When Ca2TiO4 [Fddd] is calculated with r²SCAN, the elastic stiffness constant C11 is 158 GPa, the elastic stiffness constant C12 is 46.1 GPa, the elastic stiffness constant C13 is 65.9 GPa, the elastic stiffness constant C22 is 178 GPa, the elastic stiffness constant C23 is 42.9 GPa and the elastic stiffness constant C33 is 227 GPa. We ran r²SCAN on Y3Pd3Cu [Imm2] and found that its elastic stiffness constant C11 is 113 GPa, its elastic stiffness constant C12 is 78.7 GPa, its elastic stiffness constant C13 is 60.9 GPa, its elastic stiffness constant C22 is 133 GPa, its elastic stiffness constant C23 is 87.9 GPa and its elastic stiffness constant C33 is 134 GPa. We ran r2SCAN+U on wolframite-type MnReO4 and found that its elastic stiffness constant C11 is 182 GPa, its elastic stiffness constant C12 is 93.5 GPa, its elastic stiffness constant C13 is 95.7 GPa, its elastic stiffness constant C22 is 197 GPa, its elastic stiffness constant C23 is 86.8 GPa and its elastic stiffness constant C33 is 235 GPa. We ran r2SCAN+U on MgMnAu2O6 [C2/c] and found that its elastic stiffness constant C11 is 275 GPa, its elastic stiffness constant C12 is 73.4 GPa, its elastic stiffness constant C13 is 111 GPa, its elastic stiffness constant C22 is 87.9 GPa, its elastic stiffness constant C23 is 54.4 GPa and its elastic stiffness constant C33 is 226 GPa. We ran r²SCAN on LuMoO4Br [P-1] and found that its elastic stiffness constant C11 is 105 GPa, its elastic stiffness constant C12 is 31.1 GPa, its elastic stiffness constant C13 is 40.4 GPa, its elastic stiffness constant C22 is 142 GPa, its elastic stiffness constant C23 is 27.5 GPa and its elastic stiffness constant C33 is 123 GPa. When KH2PO4 [P2_1/c] is calculated with r²SCAN, the elastic stiffness constant C44 is 11.4 GPa, the elastic stiffness constant C55 is 13.4 GPa, the elastic stiffness constant C66 is 16.1 GPa, the elastic stiffness constant C15 is -2.9 GPa, the elastic stiffness constant C25 is 0.2 GPa and the elastic stiffness constant C35 is -0.9 GPa. When C2H9N4NaO3S [P-1] is calculated with r2SCAN+rVV10, the elastic stiffness constant C24 is 1.3 GPa, the elastic stiffness constant C25 is 2.3 GPa, the elastic stiffness constant C26 is -2.1 GPa, the elastic stiffness constant C34 is 0.8 GPa, the elastic stiffness constant C35 is 5.8 GPa and the elastic stiffness constant C36 is 0.2 GPa. We ran r²SCAN on FeCo5 [Cmmm] and found that its elastic stiffness constant C44 is 130 GPa, its elastic stiffness constant C55 is 160 GPa and its elastic stiffness constant C66 is 129 GPa.